Simulation summary

amorphous InGaZnO4 cooled from the melt at 3 K/ps, H atom (of a hydroxyl; nearest O at 0.990 and 1.84 Å; its O has Zn at 2.02 Å (which has 4 O), In at 2.17 Å (5 O), In at 2.32 Å (5 O)) at interstitial H (charge -1; as a hydroxyl; nearest metals In at 2.5 Å, Zn at 2.6 Å, In at 2.6 Å, Ga at 2.8 Å and Zn at 2.8 Å)
functional: HSE06 on r2SCAN geometries
remark: such values missed their lab check, which had only other elements; a learned potential made the glass; it may ionize in a larger cell; metals trap two of the electrons, and in HSE06 such forms are almost never as stable as charge +1
²H C_Q: 0.222 MHz
asymmetry parameter η of the electric field gradient tensor: 0.04